Computed values

Formula	Symmetry	Theory	Remark	Net magnetic moment [μB/atom]
Li2BeSi	R3m	r2SCAN meta-GGA	-	0.00
KLiZn3O4	Cm	HSE06 hybrid DFT	-	0.00
LuPt2Zn3	P6/mmm	r2SCAN meta-GGA	-	0.00
SrBiO2I	Cmcm	HSE06 hybrid DFT	-	0.00
Li2Au3Sn	P-3m1	r2SCAN meta-GGA	-	0.00
spinel TiS2	-	r2SCAN+D4	-	0.00
CsCl-type InTe	-	r2SCAN meta-GGA	-	0.00
CaHg2Cd3	P6/mmm	r2SCAN meta-GGA	-	0.00
MgGeN2	I-42d	r2SCAN+rVV10	-	0.00
Hf(CN2)2	P2/c	r2SCAN+rVV10	-	0.00
TiNb3	Cmcm	r2SCAN meta-GGA	the magnetic order is undecided	0.10
Na2CuSbBr6	R3	r2SCAN+rVV10	-	0.00
KNb2B2O2	R-3m	r2SCAN meta-GGA	-	0.00
CaAuSb	F-43m	r2SCAN+rVV10	-	0.00
LiAlBr4	Cmcm	DFT-LDA	-	0.00
Nb2SnSb3	Cm	r2SCAN+rVV10	-	0.00
CaLaOs4B4	P4/mmm	r2SCAN+rVV10	-	0.00
LiCu2VS4	P-42m	r2SCAN meta-GGA	-	0.00
BaSnTe2	R-3m	DFT (PBEsol)	-	0.00
NaAlSiO4	Pna21	r2SCAN+rVV10	-	0.00
TbSiBO5	P31	r2SCAN meta-GGA	4f moments left out	0.00
Tl2In2SeS3	P-3m1	r2SCAN+rVV10	-	0.00
Hf3Hg2B4	P-3m1	DFT-LDA	-	0.00
Sn2OF2	C2/m	r2SCAN+rVV10	-	0.00